Simulation summary

Compound  Space group  Functional  Remark  Result
Ca$_{2}$AuZn$_{3}$  R$\bar{3}$m  DFT-PBEsol  -  V/N 19.3 Å3/atom
Ir3PtGe4  P4/mmm  PET-OMAD-S (machine-learned potential)  -  Voigt–Reuss–Hill shear modulus 13.24 GPa; Hill-averaged Young's modulus 38.80 GPa; elastic tensor component C$_{11}$ 257.6 GPa; elastic tensor component C$_{12}$ 145.7 GPa; elastic tensor component C$_{13}$ 159.5 GPa; elastic tensor component C$_{33}$ 252.1 GPa
Sr$_{8}$Co$_{3}$Ru  Pm$\bar{3}$m  DFT (LDA)  -  mean density of states in a window of roughly ±0.4 eV centred on E$_{F}$ 1.846 states/eV per atom; spin polarization near E$_{F}$ -49.15 %; largest atomic spin magnetic moment 0.742 μ_B
Rh$_{2}$CuTi$_{3}$  Cmmm  DFT-r2SCAN  -  mean density of states in a window of roughly ±0.2 eV centred on E$_{F}$ 0.795 states/eV per atom
magnesium indium selenide (MgIn$_{2}$Se$_{4}$)  P$\bar{4}$2m  DFT-r2SCAN  without LO-TO splitting  highest-frequency Γ mode without LO–TO splitting 291 cm-1
CsKLi2Te2  P4mm  DD-RSH-CAM  -  theoretical smallest direct gap 3.537 eV
SrAgRhH$_{6}$  F$\bar{4}$3m  optB88-vdW  -  harmonic average of the effective mass of holes over crystal directions 1.297 m₀
Zn$_{4}$STe$_{3}$  C2/m  DFT-PBEsol  -  enthalpy of formation -0.23 eV atom⁻¹